Computed values

Within DFT (PBEsol), a neutral Ti-site vacancy (site 1 of 3) in TaTi3Si4 (tantalum titanium silicide) (space group Pmmm) (32-atom supercell, referenced to the pure elements) is found to have an E_form of 2.1 eV. A neutral N vacancy (next to 6 W) in NbW2CN2 (space group P3m1) (24-atom cell, from the pure elements) was studied in DFT (PBE), where its E_form equals 1.8 eV. A neutral La-site vacancy in LaYAl6 intermetallic (space group P-6m2) (48-atom supercell, referenced to the pure elements) was studied in PET-OMAD-S (machine-learned potential), where its E_form equals 2.5 eV. Neutral Si on the Ge site (3-fold site) in SnSi2CGe2 (space group P3m1) ((0001) biaxial strain ε = -2% (indexed on the ordered crystal's axes), 54 atoms per cell, elemental reference states) was studied in DFT (PBEsol), where its E_form equals -0.1 eV. Within DFT (PBEsol), a neutral N-site vacancy in wurtzite GaN (36-atom supercell at +2% equibiaxial strain parallel to (0001), Ga-rich growth conditions) is found to have an E_form of 2.7 eV. Within PBE+D3(BJ), a neutral In vacancy (next to 1 In and 3 S) in In2SeS (space group P-6m2) (32-atom cell, from the pure elements) is found to have an E_form of 2.9 eV. Within SevenNet-0 (machine-learned potential), neutral Sc on the As site in B1 ScAs (32-atom supercell, As-rich conditions) is found to have an E_form of 6.3 eV. A neutral Se-site vacancy in HfSiSe (space group Pmmn) (referenced to the elemental phases, 24 atoms per supercell, biaxial ε∥ = -1% in (100)) was studied in PET-OMat-S (machine-learned potential), where its E_form equals 3.0 eV. Within SevenNet-l3i5 (machine-learned potential), a neutral Pt-site vacancy in tetragonal PtS (32-atom supercell at -1% equibiaxial strain parallel to (001), Pt-rich growth conditions) is found to have an E_form of 0.9 eV. Within DFT (PBE), neutral interstitial Ga in ordered GaP0.25As0.75 (space group R3m) (32-atom supercell, referenced to the pure elements) (remark: doubtful) is found to have an E_form of 2.6 eV. Within MACE-MPA-0 (machine-learned potential), a neutral O-site vacancy in Na2SeO4 (space group Fddd) (28-atom supercell, referenced to the pure elements) is found to have an E_form of 1.5 eV. Within AM05, neutral interstitial Al in fcc Al (36-atom supercell, referenced to the pure elements) (remark: doubtful: it includes the strain energy of another functional's geometry) is found to have an E_form of 3.2 eV. A neutral Ta interstitial in TaWS4 (space group Cm) (36-atom cell, from the pure elements) was studied in r2SCAN+rVV10 (remark: doubtful: it includes the strain energy of another functional's geometry), where its E_form equals -1.8 eV. Within DFT (PBE), a neutral Al-site vacancy (site 3 of 3) in MgAl2 intermetallic (space group Cmmm) (36-atom supercell, Mg-rich conditions) is found to have an E_form of 0.7 eV. A neutral O-site vacancy (site 1 of 2) in SiO2 (space group Pna21) (24-atom supercell, O-rich conditions) was studied in PBE+D3(BJ), where its E_form equals 4.8 eV. Within DFT-LDA, neutral Li at an interstitial site in CuAu-type In0.5Ga0.5As (32-atom supercell, referenced to the pure elements) (remark: doubtful: it includes the strain energy of another functional's geometry) is found to have an E_form of -0.6 eV. A neutral Pb-site vacancy in ordered PbSe0.5Te0.5 (space group R-3m) (28-atom supercell, referenced to the pure elements) was studied in MACE-MPA-0 (machine-learned potential), where its E_form equals 1.5 eV. A neutral N-site vacancy in MoN (molybdenum nitride) (space group P63/mmc) (32-atom supercell, N-rich conditions) was studied in TPSS (remark: doubtful: it includes the strain energy of another functional's geometry), where its E_form equals 1.2 eV. A neutral Ti-site vacancy in ordered Zr0.5Ti0.5O2 (space group P2/c) (36-atom supercell, referenced to the pure elements) was studied in DFT (PBE) (remark: doubtful: it includes the strain energy of another functional's geometry), where its E_form equals 15.4 eV. Neutral N on the C site in Hf4C3N (space group Pm-3m) (32-atom supercell, referenced to the pure elements) was studied in MACE-MPA-0 (machine-learned potential), where its E_form equals -1.8 eV. Within PBE+D3(BJ), neutral Se on the S site (site 2 of 5) in ordered Hf0.75Zr0.25S1.25Se0.75 (space group Cm) (24-atom supercell, referenced to the pure elements) is found to have an E_form of 0.6 eV. Within DFT (PBE), a neutral Cl-site vacancy in hexagonal MgCsCl3 (space group P63/mmc) (30-atom supercell, referenced to the pure elements) is found to have an E_form of 4.3 eV. Within DFT (PBE), neutral Au on the Sb site in AuSb2 (gold antimonide) (space group Pa-3) (24-atom supercell, Au-rich conditions) is found to have an E_form of 0.5 eV. Within DFT (PBEsol), a neutral Ge-site vacancy (site 4 of 5) in ordered Si0.5Ge2.5N4 (space group Pm) (28-atom supercell, referenced to the pure elements) is found to have an E_form of 9.4 eV.